O₆Si₂Ti (C222), C222-type order, 33% pairs of dissimilar atoms / SevenNet-l3i5 (machine-learned potential) / energy relative to the C222 ordering with 67% unlike pairs: 12.45 meV atom⁻¹